Computed values

HSE06 run on tetragonal TaCo₄Al₅(110) surface (P4/mmm, tetragonal), thickness t = 4.0 Å finished: E_vac − E_F = 4.45 eV